Calculations on an interstitial O2 molecule in amorphous Ga-Zn oxide (Ga:Zn = 1:2) (at a site beside a void where it rests at charge 0 as a triplet O2 molecule, with O bonded to no metal, and O bonded to Zn at 2.48 Å) with HISS (remark: a learned potential made the glass; not checked against measurements, and a related check on crystals missed; one site in one model; includes a lasting rearrangement of the glass) yield a charge-state transition level (−2/0) under the CBM of 1.17 eV, a charge-state transition level (−1/0) under the CBM of 1.17 eV and a charge-state transition level (−2/−1) under the CBM of 1.17 eV.
Calculations on the gas-phase dissociative ionization e⁻ + SbF2Br → SbFBr + F⁺ + 2 e⁻ with CCSD(T)//ωB97X-D3(BJ) (remark: not checked against measurements) yield a thermochemical reaction threshold ΔE(0 K) of 22.14 eV.
Calculations on N on O's site in amorphous In-Ga-Zn oxide (In:Ga:Zn = 1:3:2) (at an O site originally bonded to Ga at 1.84 Å, Zn at 1.89 Å, In at 2.16 Å, Fermi level at the conduction band minimum, against ½N2 and ½O2) with HISS (remark: a learned potential made the glass; not checked against measurements, and a related check on crystals missed; one site in one model; may include the glass's own relaxation) yield a formation energy in charge state +1 of 6.69 eV and a formation energy in charge state -1 of 3.58 eV.
With rev-vdW-DF2, we obtain for SiI2CH3* → CH3* + SiI2* on the Si-terminated (10-11) surface of hexagonal MoSi2 a dTS(C-Si), breaking bond of 2.19 Å, a magnitude of the TS imaginary frequency with the slab atoms held fixed of 212 1/cm, a net Bader charge on the adsorbate in the activated complex of -0.42 e and a ZPE correction to the forward barrier of -0.07 eV.
With RPBE, we obtain for interfacial O at coincident W(001)/TiN(001) (one solute atom per 0.80 nm², matched at 8:9 surface cells, rotated by 45°, TiN strained by -0.2% and -0.2%) (remark: not checked against measurements; an idealized interface, with no sites tried inside the TiN) a solute trapping energy at the most stable trap site relative to an interstitial site in bulk W, negative if trapped of -3.64 eV.
With harmonic transition-state theory on optB88-vdW//rev-vdW-DF2, we obtain for the elementary step CH2NH* → CH2N* + H* on the Al-terminated (110) surface of γ-TiAl (remark: the same calculation in rev-vdW-DF2 missed its lab check on barriers) a log10(kf/s⁻¹) at 200 °C of 10.3, a log10(kf/s⁻¹) at 300 °C of 10.9, a log10(kf/s⁻¹) at 400 °C of 11.4, a log10 of the reverse rate constant in s⁻¹ at 300 °C, per site at unit coverages of -0.2 and a log10 of the fraction of gas-phase collisions with the surface that lead to reaction at 300 °C of 0.0.
With detailed balance with unit sticking on r2SCAN+rVV10//rev-vdW-DF2, we obtain for Mo((CH3)3CN)2(N(CH3)2)2 adsorbed on Mo/N-terminated β-Mo2N(001) (remark: the same calculation in rev-vdW-DF2 missed its lab check on binding energies) a log10 of the desorption rate constant in s⁻¹ at 200 °C of -41.4, a log10 of the desorption rate constant in s⁻¹ at 300 °C of -29.8 and a log10 of the desorption rate constant in s⁻¹ at 400 °C of -21.8.
With RPBE, we obtain for a 6-atom Sb cluster on bare cubic TaN(100), distorted (lowest form found, unreacted with the surface) (remark: the same calculation in r2SCAN+rVV10 missed its lab check; a cluster reacted with the surface in this method; a soft, vacancy-free slab, unlike the real crystal) an energy per atom to break the cluster up completely into isolated adatoms on the surface of 0.61 eV, an Eb/n relative to isolated gas-phase atoms (positive = bound) of 2.81 eV, a splitting energy into 4-atom + 2-atom adsorbed clusters of 0.19 eV and a splitting energy into 3-atom + 3-atom adsorbed clusters of 0.48 eV.